First-principles data

* Mg_Si point defect in suspended monolayer MoSi<sub>2</sub>N<sub>4</sub>: hybrid DFT (HSE06) most stable charge with Fermi level in mid gap -1 e, highest stable charge 0.00 e, lowest stable charge -2 e
* Al(CH<sub>3</sub>)<sub>2</sub>Cl on Al-terminated θ-CuAl<sub>2</sub>(001) with 6.8 preadsorbed CH<sub>3</sub> per nm², 1.46 nm² cell: optB88-vdW//rev-vdW-DF2 (remark: the same calculation in rev-vdW-DF2 missed its lab check on clean surfaces; the surface itself rearranges; it binds differently on the clean surface) change in adsorption energy from the clean surface (positive if weaker) 0.70 eV
* a-SiO<sub>2</sub> with an OH site density of 4.1 sites/nm², reaction O-H* + MoOF4 → O-MoOF3* + HF, 1.45 nm² cell, gas at 10 Pa: transition-state theory on ωB97M-V//r2SCAN+rVV10 (remark: r2SCAN+rVV10 missed its lab check on sticking probabilities; one patch of a glass that a learned potential made; the slab has a lower form) Arrhenius activation energy of the reaction from the adsorbed state (250 °C) 0.48 eV, log10 of the rate constant of the reaction from the adsorbed state in s⁻¹ (250 °C) 7.8, log10 of the reverse rate constant in s⁻¹ (250 °C) 10.4, log10 of the reaction probability per collision (250 °C) -0.7
* pristine W(110), S atom (in FS; bonded to F, and to 3 W of the surface) of reacted SF6 (split into FS (on W) and 5 × F (on W)), coverage 0.88 per nm²: PBEsol ΔSCF on r2SCAN+rVV10 geometries (remark: not checked against measurements; other products may be lower) core-level S 2p3/2 binding-energy shift (relative to S bonded to 6 F in gaseous SF6, after adding the adsorbate-free surface's work function) -11.83 eV